According to r2SCAN, orthorhombic SrCu3Zn2 (Cmcm) has a quadrupole coupling size (Zn) of 7.55 MHz and a highest NQR line (Zn) of 2.19 MHz.

At the r2SCAN+rVV10 level, monoclinic AuRhTe4 (C2/m) shows a states at the Fermi level of 0.33 per eV per atom.

According to HSE06, BaBi6O4(AsO4)4 (P-1) has a computed band gap of 4.69 eV.

At the r2SCAN level, Ca2Zn4SnGe3 (P-4m2) shows a computed band gap with spin-orbit coupling of 0.00 eV.